First-principles data

compound & system & functional & remark & ΔE$_{ads}$ for the molecularly adsorbed state (negative = stable) [eV] \\
\hline
amorphous HfO$_2$ surface bearing 6.7 OH groups per nm² & GaCl3 adsorbed, 1.19 nm² periodic slab model & r²SCAN+rVV10 & not checked against measurements; includes a surface proton's move; one patch of a glass that a learned potential made & -2.39 \\
bare Cu(111) & dicobalt hexacarbonyl tert-butylacetylene adsorbed, 1.48 nm² cell & RPBE//r²SCAN+rVV10 & not checked against measurements; a lower, reacted state exists; the adsorbed molecule has a nearly broken bond & 2.03 \\
bare TiN(100) slab & tricarbonyl(trimethylenemethane)ruthenium adsorbed on a full inhibitor layer of diethyl disulfide (bound by Et2S2 → 2 C2H5S*; 2.8 per nm²), 1.78 nm² periodic slab model & rev-vdW-DF2//r²SCAN+rVV10 & not checked against measurements; its electronic state is in doubt & -0.40 \\
bare (0001) face of ruthenium & bis(ethylcyclopentadienyl)ruthenium adsorbed on a full inhibitor layer of octylphosphonic acid (bound by OctPO3H2 → PC8H18O3* + ½ H2; 5.7 per nm²), less one molecule per cell,, 1.57 nm² periodic slab model & optB88-vdW//r²SCAN+rVV10 & not checked against measurements; the reference layer relaxed to a lower form & -0.94 \\
bare (110) face of tungsten & bis(diethylamino)silane adsorbed on a full inhibitor layer of aniline (bound by aniline → C6H6N* + ½ H2; 2.7 per nm²), 1.48 nm² periodic slab model & r²SCAN+rVV10 & not checked against measurements & -0.87 \\
amorphous SiO$_2$ surface bearing 4.1 OH groups per nm² & SiH2I2 adsorbed on a full inhibitor layer of (dimethylamino)trimethylsilane (bound by SiMe3(NMe2) + H* → SiC3H9* + C2H7N; 2.8 per nm²), 1.45 nm² periodic slab model & HSE06-D3(BJ)//r²SCAN+rVV10 & not checked against measurements; one patch of a glass that a learned potential made; the slab has a lower form & -0.61 \\